Computed values

Task: estimate the r²SCAN result for P_O (site 1 of 4) in strontium orthogermanate (P21/c, no. 14) (sublattice concentration 1/16) (remark: doubtful).
Answer: calculated maximum bandgap in the neighbourhood of the Fermi energy 1.725 eV

Task: estimate the LDA result for the (001) facet of Ag2Pd5 (C2/c, no. 15) (10.7 Å slab).
Answer: workfunction 4.95 eV

Task: estimate the PBEsol result for the (11-20) facet of Al3Ga2P5 (R3m, no. 160) (5.8 Å slab).
Answer: surface energy 1.00 J/m^2

Q: What does LDA give for a 2D slab of BiSbTe3 (P21/m, no. 11) (2 monolayers) (remark: doubtful: the k-points may have missed a band edge, or a crossing of bands)?
A: The calculated energy gap is 0.51 eV.

Q: What does LDA give for the (100) facet of Ag3PTe4 (Pmn21, no. 31) (17.3 Å slab)?
A: The VBM depth below vacuum is 4.80 eV.

Q: What does r²SCAN give for a (110)-oriented film of Pt5Co (≈8-Å-thick layer, film plane {100} in the underlying cubic frame, outermost Co exchanged for Fe)?
A: The total magnetic moment per atom is 0.62 Bohr magnetons per atom.

Task: estimate the PBEsol result for V2Hf2C3N (Pmmm, no. 47).
Answer: density of states within about 0.4 eV of the Fermi energy 0.516 states/eV per atom

Q: What does HSE06 give for neutral V_Y (site 2 of 2) in Al3In3Y2N8 (P-4, no. 81) (supercell size: 32 atoms)?
A: The average outward displacement of the defect's nearest neighbors is 0.102 Å and the largest atomic shift in the host crystal is 0.106 Å.

Q: What does PBEsol give for Cd substituting for In (site 2 of 7) in In7P6As (R3m) (1 in 21)?
A: The calculated maximum bandgap in the neighbourhood of the Fermi energy is 0.278 eV and the calculated energy gap between occupied and unoccupied states is 0.000 eV.

Q: What does r²SCAN give for a neutral He interstitial in Zr6AuGa (Pm-3) (32-atom cell, from the pure elements)?
A: The formation energy is 2.39 eV.

Q: What does RS-DDH give for Rh substituting for Zn in orthorhombic ZnSiN2 (Pna21) (1 in 8)?
A: The calculated maximum bandgap in the neighbourhood of the Fermi energy is 2.714 eV, the calculated energy gap between occupied and unoccupied states is 2.714 eV, the net spin magnetization integrated over the cell is 3 μ_B and the maximum local spin moment is 1.861 μ_B.

Task: estimate the Hartree-Fock result for TaAg3Se2Te2 (Cmm2, no. 35).
Answer: calculated maximum bandgap in the neighbourhood of the Fermi energy 7.014 eV and calculated energy gap between occupied and unoccupied states 7.014 eV